Computed values

Task: estimate the DFT-PBEsol result for PbTiO3 [R3m] ([0001] axis strained uniaxially by -2%).
Answer: lattice parameter a 5.581 Å, cell length c 6.759 Å, mass density 8.279 g cm⁻³, average distance from each atom to its closest neighbor 2.003 Å, shortest O–neighbor distance in the first coordination shell 1.873 Å and longest O–neighbour distance in the first coordination sphere 2.076 Å
Experiment gives unstrained PbTiO3 (P4mm) a density of 7.96 g/cm³.

Q: What does DFT-r2SCAN give for ZrTi2NbSi8 [Pm]?
A: The lattice parameter a is 7.138 Å, the b is 3.599 Å, the cell length c is 7.239 Å, the mass density is 4.649 g cm⁻³, the average distance from each atom to its closest neighbor is 2.512 Å and the conventional unit-cell parameter β is 104.3 °.

Q: What does DFT-PBE give for MgCoTi2O6 [R3] ([1-100] axis strained uniaxially by +1.2%)?
A: The lattice parameter a is 5.133 Å, the cell length c is 13.96 Å, the mass density is 4.338 g cm⁻³, the average distance from each atom to its closest neighbor is 1.918 Å, the shortest O–neighbor distance in the first coordination shell is 1.878 Å and the longest O–neighbour distance in the first coordination sphere is 2.208 Å.

Q: What does r2SCAN+D3(BJ) give for W4SeTe7 [Pm]?
A: The lattice parameter a is 6.207 Å, the b is 3.472 Å, the cell length c is 14.18 Å, the mass density is 9.282 g cm⁻³, the average distance from each atom to its closest neighbor is 2.720 Å and the conventional unit-cell parameter β is 91.28 °.

Task: estimate the DFT-PBEsol result for BaSrTi2O6 [Fm-3m].
Answer: lattice parameter a 7.865 Å, mass density 5.689 g cm⁻³ and average distance from each atom to its closest neighbor 2.129 Å

Task: estimate the DFT (LDA) result for GeSi3 [P-4m2].
Answer: lattice parameter a 3.860 Å, cell length c 5.455 Å, mass density 3.205 g cm⁻³ and average distance from each atom to its closest neighbor 2.356 Å

Task: estimate the DFT-PBE result for Cd7S5Se2 [R3m] (biaxially strained by -3% in the (0001) plane).
Answer: lattice parameter a 4.122 Å, cell length c 74.79 Å, mass density 5.002 g cm⁻³, average distance from each atom to its closest neighbor 2.568 Å, shortest Cd–neighbor distance in the first coordination shell 2.548 Å and longest Cd–neighbour distance in the first coordination sphere 2.666 Å

Q: What does DFT-PBEsol give for SrTiO3 [Imma] ([100] axis strained uniaxially by -0.5%)?
A: The lattice parameter a is 5.480 Å, the b is 7.787 Å, the cell length c is 5.531 Å, the mass density is 5.164 g cm⁻³, the average distance from each atom to its closest neighbor is 2.079 Å and the shortest Ti–neighbor distance in the first coordination shell is 1.951 Å.
Measurements on unstrained SrTiO3 (Pm-3m) find a density of 5110 kg/m³ (298 K).

Q: What does PBE+D3(BJ) give for Mo4S3Se2Te3 [Pm] (biaxially strained by +3% in the (001) plane)?
A: The lattice parameter a is 5.854 Å, the b is 3.408 Å, the cell length c is 12.89 Å, the mass density is 6.599 g cm⁻³, the average distance from each atom to its closest neighbor is 2.511 Å and the shortest S–neighbor distance in the first coordination shell is 2.398 Å.

Task: estimate the PBE+D3(BJ) result for Mg3H4O5 [P-3m1].
Answer: lattice parameter a 3.090 Å, cell length c 11.88 Å, mass density 2.653 g cm⁻³, average distance from each atom to its closest neighbor 1.344 Å, shortest O–neighbor distance in the first coordination shell 0.969 Å and longest O–neighbour distance in the first coordination sphere 2.157 Å

Q: What does DFT-PBE give for HfNbIr2O8 [C2/m]?
A: The lattice parameter a is 9.372 Å, the b is 6.395 Å, the cell length c is 4.687 Å, the mass density is 9.267 g cm⁻³, the average distance from each atom to its closest neighbor is 2.020 Å and the conventional unit-cell parameter β is 90.06 °.

Q: What does DFT-PBEsol give for Ge3Si3N8 [Pm] (at 4 GPa)?
A: The lattice parameter a is 7.763 Å, the b is 2.978 Å, the cell length c is 7.793 Å, the mass density is 4.393 g cm⁻³, the average distance from each atom to its closest neighbor is 1.753 Å and the shortest Ge–neighbor distance in the first coordination shell is 1.803 Å.

Q: What does DFT-PBE give for KSr4Co10As10 [I4/m]?
A: The lattice parameter a is 8.812 Å and the cell length c is 11.98 Å.

Q: What does DFT-PBEsol give for Ba2SrTi3O9 [Cmmm] (biaxially strained by -0.5% in the (001) plane)?
A: The lattice parameter a is 5.554 Å, the b is 16.64 Å, the cell length c is 3.957 Å, the mass density is 5.903 g cm⁻³, the average distance from each atom to its closest neighbor is 2.121 Å and the shortest Sr–neighbor distance in the first coordination shell is 2.716 Å.

Q: What does DFT-PBEsol give for WMoO6 [Amm2] (-1% biaxial strain in the (001) plane)?
A: The lattice parameter a is 7.318 Å, the b is 5.432 Å, the cell length c is 5.574 Å, the mass density is 5.633 g cm⁻³, the average distance from each atom to its closest neighbor is 1.783 Å and the shortest Mo–neighbor distance in the first coordination shell is 1.733 Å.

Task: estimate the DFT-r2SCAN result for YInN2 [P-3m1].
Answer: lattice parameter a 3.398 Å, cell length c 16.40 Å, mass density 7.042 g cm⁻³ and average distance from each atom to its closest neighbor 2.385 Å

Q: What does DFT-PBEsol give for Ni2GeSi [P21/m] (-1.2% biaxial strain in the (001) plane)?
A: The lattice parameter a is 5.166 Å, the b is 3.330 Å, the cell length c is 5.738 Å, the mass density is 7.338 g cm⁻³, the average distance from each atom to its closest neighbor is 2.283 Å and the shortest Si–neighbor distance in the first coordination shell is 2.256 Å.

Q: What does PBE+D3(BJ) give for W2S3Se [P-3m1] (biaxially strained by +1.2% in the (0001) plane)?
A: The lattice parameter a is 3.222 Å, the cell length c is 24.52 Å, the mass density is 8.176 g cm⁻³, the average distance from each atom to its closest neighbor is 2.438 Å, the shortest Se–neighbor distance in the first coordination shell is 2.531 Å and the longest Se–neighbour distance in the first coordination sphere is 2.531 Å.

Q: What does PBE+D3(BJ) give for MoWP2I2 [P-6m2] (at 4 GPa)?
A: The lattice parameter a is 3.304 Å, the cell length c is 12.05 Å, the mass density is 8.683 g cm⁻³, the average distance from each atom to its closest neighbor is 2.598 Å, the shortest W–neighbor distance in the first coordination shell is 2.430 Å and the longest W–neighbour distance in the first coordination sphere is 2.430 Å.

Q: What does DFT-PBE give for a 2D sheet of VSnSe4?
A: The lattice parameter a is 3.551 Å, the b is 6.662 Å, the average distance from each atom to its closest neighbor is 2.559 Å, the separation of the outermost nuclei along the surface normal is 3.133 Å, the shortest Se–neighbor distance in the first coordination shell is 2.509 Å and the longest Se–neighbour distance in the first coordination sphere is 2.750 Å.

Task: estimate the DFT-PBEsol result for Nb2Ti2CN3 [Cmmm] (-1.5% uniaxial strain along [001]).
Answer: lattice parameter a 6.149 Å, b 8.675 Å, cell length c 3.012 Å, mass density 6.938 g cm⁻³, average distance from each atom to its closest neighbor 2.132 Å and shortest N–neighbor distance in the first coordination shell 2.153 Å

Q: What does DFT-r2SCAN give for Ca6BiSiN2 [Fm-3m]?
A: The lattice parameter a is 9.665 Å, the mass density is 3.720 g cm⁻³ and the average distance from each atom to its closest neighbor is 2.616 Å.

Q: What does DFT-r2SCAN give for Zr2CN [P-3m1]?
A: The lattice parameter a is 3.294 Å, the cell length c is 16.09 Å, the mass density is 6.869 g cm⁻³ and the average distance from each atom to its closest neighbor is 2.303 Å.

Q: What does DFT-PBEsol give for ScGaN2 [P3m1]?
A: The lattice parameter a is 3.334 Å, the cell length c is 10.62 Å, the mass density is 4.636 g cm⁻³ and the average distance from each atom to its closest neighbor is 1.994 Å.

Task: estimate the DFT-PBEsol result for In2Al2N3As [Cm] (+2.4% uniaxial strain along [010]).
Answer: lattice parameter a 11.27 Å, b 3.605 Å, cell length c 6.151 Å, mass density 5.388 g cm⁻³, average distance from each atom to its closest neighbor 2.031 Å and shortest Al–neighbor distance in the first coordination shell 1.877 Å

Q: What does DFT-PBEsol give for Sc3In2N5 [I4/mmm] (biaxially strained by +1% in the (001) plane)?
A: The lattice parameter a is 3.235 Å, the cell length c is 22.70 Å, the mass density is 6.076 g cm⁻³, the average distance from each atom to its closest neighbor is 2.241 Å, the shortest N–neighbor distance in the first coordination shell is 2.176 Å and the longest N–neighbour distance in the first coordination sphere is 2.318 Å.

Q: What does DFT-PBE give for tetragonal WSi2 (biaxially strained by -1% in the (001) plane)?
A: The lattice parameter a is 3.196 Å, the cell length c is 7.895 Å, the mass density is 9.884 g cm⁻³, the average distance from each atom to its closest neighbor is 2.611 Å, the shortest W–neighbor distance in the first coordination shell is 2.611 Å and the longest W–neighbour distance in the first coordination sphere is 2.639 Å.
Experimentally, unstrained WSi2 (C11, tetragonal, I4/mmm) has a = 3.211, c = 7.829 Å. Experimentally, unstrained WSi2 (I4/mmm) has a density of 9.9 g/cm³ (300 K).

Task: estimate the rev-vdW-DF2 result for Sc2Ge2Te5 [P-3m1] (+1.2% uniaxial strain along [11-20]).
Answer: lattice parameter a 4.174 Å, cell length c 17.00 Å, mass density 5.611 g cm⁻³, average distance from each atom to its closest neighbor 2.916 Å, shortest Te–neighbor distance in the first coordination shell 2.843 Å and longest Te–neighbour distance in the first coordination sphere 3.076 Å

Task: estimate the DFT-r2SCAN result for CaBAs [C2/m] (-3.6% biaxial strain in the (001) plane).
Answer: lattice parameter a 8.069 Å, b 3.479 Å, cell length c 9.422 Å, mass density 3.330 g cm⁻³, average distance from each atom to its closest neighbor 2.219 Å and shortest As–neighbor distance in the first coordination shell 2.430 Å

Task: estimate the DFT-PBE result for Sc3AlO6 [Cm] (at 4 GPa).
Answer: lattice parameter a 12.57 Å, b 3.225 Å, cell length c 5.881 Å, mass density 3.615 g cm⁻³, average distance from each atom to its closest neighbor 1.921 Å and mean distance between the Sc site and its first-shell neighbors 2.096 Å

Task: estimate the DFT-PBE result for tetragonal WO3 [P4/nmm].
Answer: lattice parameter a 5.366 Å, cell length c 3.984 Å, mass density 6.712 g cm⁻³, average distance from each atom to its closest neighbor 1.841 Å and minimum pair distance r_min around W sites 1.769 Å
Experimentally, it has a = 5.25, c = 3.915 Å (tetragonal, above 700 °C). Experimentally, WO3 (P21/c) has a density of 7.16 g/cm³.

Task: estimate the DFT-PBEsol result for HfNbTi2O8 [Cmm2].
Answer: lattice parameter a 6.619 Å, b 6.691 Å, cell length c 6.079 Å, mass density 6.108 g cm⁻³, average distance from each atom to its closest neighbor 1.978 Å and shortest O–neighbor distance in the first coordination shell 1.935 Å